First-principles data

Compound, Symmetry, Theory, Remark, Result
monoclinic ordered In₀.₅Ga₀.₅S₀.₅Te₀.₅, Pm, GGA-PBEsol, without LO-TO splitting, highest-frequency Γ mode without LO–TO splitting 315 cm-1
trigonal Li₂SrPbAs₂, P-3m1, r²SCAN, -, orientationally averaged effective hole mass (harmonic average) 0.250 m₀; median photon energy hν for optical transitions 2.542 eV